Computed values

1. Cl6 Mg1 Na2 Sn1 [No. 146]: evGW0@r2SCAN calculated E$_{g}$ (direct) 5.938 eV
2. cubic BaTiO3 [Pm-3m], at 16 GPa: B3LYP calculated E$_{g}$ (direct) 3.735 eV; vs measured: BaTiO3 (Pm-3m) at ambient pressure: band gap = 3.41 eV (thermal gap from high-temperature equilibrium conductivity (above 600 C), conductivity minimum vs PO2)
3. F6 Fr2 Pt1 [No. 225], on the lattice of Fr2NiF6: DFT (r2SCAN) calculated E$_{g}$ (direct) 3.226 eV
4. As3 Li1 O8 [No. 12], +3% biaxial strain in the (001) plane: GW (G0W0@HSE06) calculated E$_{g}$ (direct) 4.117 eV
5. Ca1 O8 S2 Sr1 [No. 148]: DFT (LDA) calculated E$_{g}$ (direct) 5.978 eV
6. C$_{14}$H$_{18}$Br$_{2}$N$_{2}$Pd [No. 2]: B1WC calculated E$_{g}$ (direct) 3.653 eV
7. Cd4 Pb1 Se5 [No. 44], -4.5% uniaxial strain along [001], other dimensions held: hybrid DFT (HSE06) calculated E$_{g}$ (direct) 2.286 eV, energy relative to the unstrained structure 11.51 meV atom⁻¹, uniaxial tensile stress (negative in compression) -2.451 GPa
8. Cd1 O6 Sc2 Sn1 [No. 146], -1% uniaxial strain along [0001]: r2SCANh calculated E$_{g}$ (direct) 4.143 eV, median photon energy of the optical transitions 9.288 eV